{"compound": "CuPt₃Y₂", "space_group": "P6₃/mmc, no. 194", "system": "(10-10) surface, film 4.7 angstroms in thickness", "method": "r2SCAN+SOC", "remark": "doubtful: it includes the strain energy of another functional's geometry", "surface energy γ [J/m²]": 1.59}